With r2SCAN+rVV10, we obtain for tetragonal K2SCl4 (space group I4/mmm) a formation enthalpy of -1.40 eV atom⁻¹.
Calculations on rhombohedral PtB (space group R-3m) with r²SCAN yield a small-sphere absorption in water over the 400–700 nm range of 15 μm²/μm³ and a small-sphere absorption in water over the 700–1350 nm range of 6.5 μm²/μm³.
With r²SCAN, we obtain for tetragonal In5Se (space group P4/mmm) a real relative permittivity (n² − k²) at 633 nm of -30 and an Im(ε) at 633 nm of 26.
With r²SCAN, we obtain for monoclinic InBe2RbF8 (space group C2/m) an energy separation ΔE to the next valence band of 0.00 eV.
With r²SCAN, we obtain for monoclinic Y4AsPS2 (space group P2/m) a Vzz at the As nucleus of 1.35 ×10²¹ V/m², an As quadrupolar asymmetry parameter ηQ of 0.21, an abs(CQ) for As of 10.1 MHz, a position of the highest-frequency peak in the arsenic NQR spectrum of 5.11 MHz, a Vzz at the P nucleus of 0.65 ×10²¹ V/m² and a P quadrupolar asymmetry parameter ηQ of 0.20.
Calculations on orthorhombic Ga2PbBr4 (space group Cmmm) with r2SCAN+rVV10 yield an electron band mass of 0.37 m0.
Calculations on BaSrMgF6 (space group P-31c) with r²SCAN yield a mean Bader atomic volume of barium of 26.6 Å³, a mean Bader atomic volume of strontium of 17.5 Å³, a mean Bader atomic volume of magnesium of 4.5 Å³ and a mean Bader atomic volume of fluorine of 17.9 Å³.
Calculations on orthorhombic RhNiAs (space group Pnma) with r²SCAN yield a mean Bader atomic volume of nickel of 10.4 Å³, a mean Bader atomic volume of rhodium of 15.1 Å³ and a mean Bader atomic volume of arsenic of 13.7 Å³.
Calculations on tetragonal Zn2Mg9Sr (space group I4_1/amd) with r²SCAN yield a bare conduction-electron plasma energy Ep of 3.34 eV, a minimum principal-axis bare plasma energy ħω_p,min of 2.96 eV, an energy of the lowest plasmon mode of 10.63 eV, a −ε′/ε″ (633 nm) of 1.2, a percentage of solar radiation absorbed by an opaque slab of 21 % and a visible light transmittance of a 10 nm film of 19 %.
Calculations on tetragonal Al5IrHf (space group P4/mmm) with r²SCAN yield a formation enthalpy of -0.63 eV atom⁻¹.
With r²SCAN, we obtain for NdNi2In (space group Pmma) a (ρλ)_max (worst transport axis) of 21.3 ×10⁻¹⁶ Ω m².
With r²SCAN, we obtain for tetragonal Lu5Ge3O (space group I4/mcm) a number of electrons in occupied 5d states per Lu atom of 2.0, a centre of gravity of the occupied Lu 5d states with respect to the Fermi energy of -3.18 eV, a number of electrons in occupied 4f states per Lu atom of 14, a centre of gravity of the occupied Lu 4f states with respect to the Fermi energy of -5.33 eV, a number of electrons in occupied 4s states per Ge atom of 1.3 and a centre of gravity of the occupied Ge 4s states with respect to the Fermi energy of -8.88 eV.
Calculations on Ba2AgIn2 (space group C2/m) with r²SCAN yield a small-sphere absorption in water over the 400–700 nm range of 17 μm²/μm³ and a small-sphere absorption in water over the 700–1350 nm range of 5.2 μm²/μm³.
With r2SCAN+rVV10, we obtain for orthorhombic Np2K2Se5 (space group Cmce) an E_above_hull of 63 meV/atom, a cohesive energy per atom of 4.37 eV atom⁻¹, a mass density of 6.31 g cm⁻³ and a ΔHf (incl. SOC) of -1.566 eV atom⁻¹.
Calculations on tetragonal GaInAg2Se4 (space group I-4) with r2SCAN+rVV10 yield an elastic tensor component C11 of 71.6 GPa, an elastic tensor component C12 of 51.8 GPa, an elastic tensor component C13 of 50.0 GPa, an elastic tensor component C33 of 62.7 GPa, an elastic tensor component C44 of 15.5 GPa and an elastic tensor component C66 of 22.6 GPa.
Calculations on monoclinic Ag2CO3 (space group C2/c) with r2SCAN+rVV10 yield a Bader partial charge averaged over Ag sites of 0.67 e, a Bader partial charge averaged over C sites of 2.35 e and a Bader partial charge averaged over O sites of -1.23 e.
With r²SCAN, we obtain for orthorhombic La2GeNbN5 (space group Cmc2_1) a mean Bader atomic volume of lanthanum of 17.9 Å³, a mean Bader atomic volume of germanium of 9.1 Å³, a mean Bader atomic volume of niobium of 10.4 Å³ and a mean Bader atomic volume of nitrogen of 13.9 Å³.
With r2SCAN+rVV10, we obtain for triclinic C8H7CoNO5 (space group P-1) an E_above_hull of 143 meV/atom, a cohesive energy per atom of 5.19 eV atom⁻¹ and a mass density of 2.11 g cm⁻³.
With HSE06, we obtain for monoclinic ZrCu2Se2S (space group C2/m) a calculated smallest valence-to-conduction band separation at the same k-point of 1.44 eV and a calculated band-gap energy (incl. SOC) of 1.16 eV.
Calculations on trigonal HgTlCsBr6 (space group P312) with r2SCAN+rVV10 yield a me* (DOS) of 0.93 m0, an effective density of states in the conduction band at 300 K of 2.3e+19 per cm³, an energy separation between the two lowest conduction bands of 1.10 eV, a mh of 6.8 m0, an effective hole mass for density of states calculations of 11 m0 and an effective density of states in the valence band at 300 K of 9.5e+20 per cm³.
With r²SCAN, we obtain for cubic Ni6Ge2H (space group Fm-3m) an interband part of Im ε(ω) at a photon energy of 0.5 eV of 8.7, an interband part of Im ε(ω) at a photon energy of 0.75 eV of 21, an interband part of Im ε(ω) at a photon energy of 1 eV of 39, an interband part of Im ε(ω) at a photon energy of 1.25 eV of 74, an interband part of Im ε(ω) at a photon energy of 1.5 eV of 51 and an interband part of Im ε(ω) at a photon energy of 2 eV of 22.
Calculations on tetragonal BiYCa (space group I4/mmm) with r2SCAN+rVV10 yield a mean Bader atomic volume of calcium of 16.7 Å³, a mean Bader atomic volume of yttrium of 25.0 Å³ and a mean Bader atomic volume of bismuth of 53.3 Å³.
With r²SCAN, we obtain for trigonal VRuBaO6 (space group P312) a Bader partial charge averaged over Ba sites of 1.71 e, a Bader partial charge averaged over Ru sites of 2.15 e, a Bader partial charge averaged over V sites of 2.35 e and a Bader partial charge averaged over O sites of -1.04 e.
With HSE06, we obtain for triclinic C10H10Br6N2O2U (space group P-1) a calculated Eg of 3.65 eV.